At the HSE12s level, cubic Pd-Li-In compound PdLiIn2 (Fm-3m, cubic) shows a volume of 17.5 Å³/atom.